Computed values

Crystal & Case & Method & Remark & d$_{min}$(Ru_ads-Cu_surf) [Å] \\
\hline
bis(cyclopentadienyl)ruthenium adsorbed on a bare Cu(110) slab & molecularly adsorbed at 0.93 per nm² & rev-vdW-DF2 & partly dissociated, with a bond stretched by over 18% & 2.60 \\